V3BiSb (space group R-3m, #166) by PBE → total magnetic moment per atom 0.00 Bohr magnetons per atom